Computed values

Formula & System & Functional & Remark & Transition level below conduction band (-1/-2) [eV] \\
\hline
O2 interstitial in amorphous InGaZnO4 with a low mass density of 4.75 g cm⁻³ & at a site beside a void where it rests at charge 0 as a triplet O2 molecule, with O bonded to no metal, and O bonded to Zn at 2.45 Å & HSE06 (relaxed in HSE06) & a learned potential made the glass; not checked against measurements, and a related check on crystals missed; one site in one model; includes a lasting rearrangement of the glass & 0.00 \\